First-principles data

YAgGa2Al (F222, orthorhombic) by WC => N(E) within ~0.4 eV of E_F 0.233 states/eV per atom
MgCdZn4O6 (Pmm2, orthorhombic) by PET-OMat-S+D3(BJ) (machine-learned potential) => bulk modulus K 125 GPa
Cs2P2SO5 (Imm2), -2% biaxial strain in the (001) plane by r²SCAN => total energy per atom referenced to zero strain 1.966 meV/atom, average of the two in-plane principal stresses (tension taken as positive) -0.668 GPa
NbTiS3Te (P3m1, trigonal) by LDA => mean atomic volume 19.7 Å³/atom
CaCoS2O8 (C2/m, monoclinic) by GGA-PBEsol => bulk modulus K 62 GPa
2H-tungsten diselenide (P6_3/mmc, hexagonal) by HSE => calculated bandgap 1.49 eV [experiment: band gap = 1.2 eV (2H, bulk, indirect)]
ordered TiS1.25Te0.75 (P3m1, trigonal), uniaxial strain ε = +2.4% along [11-20] by rVV10 => N(E) within ~0.4 eV of E_F 0.585 states/eV per atom, total energy per atom referenced to zero strain 3.192 meV/atom, σ_uniaxial (tensile > 0) 1.940 GPa
ordered AlAs0.75Sb0.25 (R3m, rhombohedral), in the unit cell of Ga4As3Sb by MACE-MPA-0 (machine-learned potential) => lowest ω_opt(Γ) (< 0 if imaginary) 49.88 cm^-1